First-principles data

MgSc₂Pd₃ (P4/mmm, no. 123), under an applied pressure of 2.5 GPa / r2SCAN meta-GGA / change in cell volume -2.106 %